Calculated properties

At the DFT (LDA) level, YAgS2 (space group P2/m) shows an energy of formation of -1.45 eV per atom.